Computed values

Ni2In3 [P-3m1], neutral Ni vacancy, 30-atom cell by DFT-PBEsol -> mean outward relaxation of the nearest neighbours around the defect -0.017 Å, maximum atomic displacement in the host lattice 0.086 Å
Ta7W [Im-3m], neutral W vacancy, 32-atom cell by DFT-PBE -> mean outward relaxation of the nearest neighbours around the defect -0.110 Å, maximum atomic displacement in the host lattice 0.110 Å
CuAl [R-3m], neutral point defect Al_{Cu}, calculated in a cell of 32 atoms by DFT-PBE -> mean outward relaxation of the nearest neighbours around the defect 0.025 Å, maximum atomic displacement in the host lattice 0.080 Å
GaScAl2O6 [R3], neutral Sc-on-Ga antisite, 40-atom cell by DFT-PBE -> mean outward relaxation of the nearest neighbours around the defect 0.059 Å, maximum atomic displacement in the host lattice 0.085 Å
FePt [C2/m], neutral point defect V_{Pt}, calculated in a cell of 32 atoms by DFT-PBE -> mean outward relaxation of the nearest neighbours around the defect -0.050 Å, maximum atomic displacement in the host lattice 0.055 Å
SnTiSe2Te2 [Pm], neutral point defect Sn_{Ti}, calculated in a cell of 24 atoms by r2SCAN+D3(BJ) -> mean outward relaxation of the nearest neighbours around the defect 0.138 Å, maximum atomic displacement in the host lattice 0.208 Å
Al6TiTa [P-6m2], neutral point defect V_{Al} (site 2 of 2), calculated in a cell of 24 atoms by DFT-PBEsol -> mean outward relaxation of the nearest neighbours around the defect -0.024 Å, maximum atomic displacement in the host lattice 0.080 Å
Pb3Sn2S5 [C2/m], neutral Pb-on-S antisite (site 1 of 3), 30-atom cell by DFT-r2SCAN -> mean outward relaxation of the nearest neighbours around the defect 0.085 Å, maximum atomic displacement in the host lattice 0.270 Å